DFT results

MoPt2Ag [P4/mmm, tetragonal]; HISS+SOC; average DOS within approximately ±0.2 eV of the Fermi level: 0.384 states/eV per atom; ⟨vF⟩: 6.834 10⁵ m/s
RbNaMgO2 [C2/c, monoclinic]; HLE16; mean electronic dielectric constant ε∞: 2.447; direction-averaged n(0): 1.564
Na3CrO4 [I-42m, tetragonal]; PET-OMat-S (machine-learned potential); C44: 24.85 GPa; Hill-averaged Poisson ratio: 0.340; longitudinal sound velocity vl (polycrystalline): 5.280 km s⁻¹; transverse elastic wave velocity in the polycrystal: 2.599 km s⁻¹; θD from the mean sound velocity: 350.3 K
RhAuCu2 [P4/mmm]; r2SCAN; average DOS within approximately ±0.2 eV of the Fermi level: 0.984 states/eV per atom; ⟨vF⟩: 3.089 10⁵ m/s
Ti3GeN [Cmcm, orthorhombic], neutral V_Ti center (14-fold site), 30-atom simulation cell; r2SCAN; average DOS within approximately ±0.4 eV of the Fermi level: 0.529 states/eV per atom
Zn8CdSe9 [P1], far pair; SCAN+rVV10 (remark: doubtful: it includes the strain energy of another functional's geometry); pair association energy (negative favors association): -0.008 eV
(100)-oriented HfTaGe surface [I4/mmm, tetragonal], 7.7 Å thin film; SOGGA; WF: 4.22 eV
NaC2O2 [P21/c, monoclinic], Ca_Na center, 1 out of 8; AM05 (remark: doubtful: it includes the strain energy of another functional's geometry); energy of substitution: -0.80 eV
Fe5GaAl4 [P4/mmm], (110) surface, 8.1 Å film; HSE06 (remark: doubtful); WF: 4.74 eV
(110)-oriented Fe3Co3Ni surface [I4mm, tetragonal], 8.7 Å thin film; r²SCAN+rVV10; net magnetic moment μ: 2.14 Bohr magnetons per atom
RuWO5 [Amm2, orthorhombic], at a (100) biaxial strain of -0.75%, indices referred to the ordered structure's axes; MS2; average DOS within approximately ±0.4 eV of the Fermi level: 0.241 states/eV per atom
Pd3InSn2 [Cmcm, orthorhombic]; PBEsol; min. optical phonon freq. at Γ (imag. as negative): 64.67 cm⁻¹
KRuTeO6 [P312], (11-20) surface, 7.8 Å film; PBEsol (remark: not the ground state; doubtful); surface energy γ: 0.40 J/m²
Y2BiO2 [I4/mmm], Ta substituting for Bi, 1 in 5; mTASK; average DOS within approximately ±0.4 eV of the Fermi level: 0.283 states/eV per atom
ordered SnSe0.75S0.25 [Cm, monoclinic]; rev-vdW-DF2; mean Se–neighbor distance (5 nearest neighbors): 2.958 Å; mean S–neighbor distance (5 nearest neighbors): 2.934 Å
MgPtSi [Pnma, orthorhombic]; vdW-DF-cx; average DOS within approximately ±0.4 eV of the Fermi level: 0.305 states/eV per atom
Ba3Ge4 [Immm], (010) surface, 12.4 Å film; HISS (remark: doubtful: it includes the strain energy of another functional's geometry); surface energy γ: 0.78 J/m²
Zr3Co [Cmcm, orthorhombic]; r2SCAN; enthalpy of formation: -0.15 eV atom⁻¹
Ti3Rh2In3 [P-62m, hexagonal], Ta_Ti center, 1 out of 9; r2SCAN; average DOS within approximately ±0.4 eV of the Fermi level: 0.597 states/eV per atom
In3GaPAs3 [Cm], (010) surface, 8.4 Å film; HSE06; calculated smallest direct gap: 1.690 eV
(10-10)-oriented Nb2V3Al surface [P63/mmc, hexagonal], 12.7 Å thin film; SG4; average DOS within approximately ±0.2 eV of the Fermi level: 1.177 states/eV per atom
CaAs [P-62m, hexagonal]; SCAN (remark: doubtful: it includes the strain energy of another functional's geometry); enthalpy of formation: -1.24 eV atom⁻¹
TiSnS2Se2 [Cm, monoclinic], As_S center (site 3 of 3), 1 out of 12; HSE06 (remark: doubtful: it includes the strain energy of another functional's geometry); energy of substitution: 1.59 eV
(10-10)-oriented Mg3Y3PdCu2 surface [P-62m, hexagonal], 12.8 Å thin film; vdW-DF2; average DOS within approximately ±0.2 eV of the Fermi level: 0.978 states/eV per atom
Al2InGaTeSeS2 [Pm, monoclinic]; PBEsol; reciprocal of the direction-averaged inverse hole effective mass: 0.721 m_e; G_VRH: 10.16 GPa; polycrystalline Young's modulus (Hill): 27.13 GPa; max. Γ phonon freq. (computed cell): 399.2 cm⁻¹; Hill-averaged Poisson ratio: 0.336; longitudinal sound velocity vl (polycrystalline): 3.232 km s⁻¹
TiCo8 [I4/mmm, tetragonal]; PET-OMat-S (machine-learned potential); volume per atom: 11.3 A^3/atom
(11-20)-oriented BeZn3Se4 surface [R3m, rhombohedral], 9.7 Å thin film; r2SCAN; calculated band gap: 2.65 eV
(100)-oriented Sc2Co2Si surface [Immm, orthorhombic], 7.5 Å thin film; r2SCAN; average DOS within approximately ±0.2 eV of the Fermi level: 0.885 states/eV per atom
Fe3Ge [Pm-3m], (111) surface, 8.3 Å film; LDA (remark: doubtful: it includes the strain energy of another functional's geometry); surface energy γ: 2.03 J/m²
Li4NpO5 [I4/m], neutral H interstitial, 30-atom cell; r2SCAN; net spin magnetic moment per cell: 4 Bohr magnetons; max. atomic spin moment ms: 2.046 Bohr magnetons
(10-11)-oriented Ca4Pt3 surface [R-3m, rhombohedral], 8.3 Å thin film; r2SCAN; calculated band gap: 0.00 eV
(11-20)-oriented MgZn2N2 surface [P-3m1, trigonal], 6.6 Å thin film; HSE06; VBM depth below vacuum: 4.97 eV